DFT results

NaBaAlP2 (space group Cmme) / HSEsol / net moment 0.00 μB per atom
Pd3S4Cl2 (space group P-1, No. 2) / rev-vdW-DF2 / net moment 0.00 μB per atom
AlHSe (space group P2_1/m, No. 11) / r2SCAN / net moment 0.00 μB per atom
BaZn(CO3)2 (space group R-3) / PBE0 / net moment 0.00 μB per atom
Ti2MoB4 (space group Pmmn, No. 59) / r2SCAN / net moment 0.00 μB per atom
Cs3AgTe2 (space group R-3c, No. 167) / r2SCAN+rVV10 / net moment 0.00 μB per atom
CaSn2Cl6 (space group Amm2, No. 38) / r2SCAN+rVV10 / net moment 0.00 μB per atom
LaNi4Cu2Ge2 (space group Cmcm, No. 63) / r2SCAN / net moment 0.00 μB per atom
CuTeCl (space group Pm, No. 6) / r2SCAN+rVV10 / net moment 0.00 μB per atom
Nb5Co9Ga3Ge2 (space group I-4m2, No. 119) / r2SCAN / net moment 0.47 μB per atom
LaNi2B2 (space group I4/mmm, No. 139) / PBE / net moment 0.00 μB per atom
Ba2Mn2BiSb3 (space group Imm2, No. 44) / r2SCAN+rVV10 / net moment 0.00 μB per atom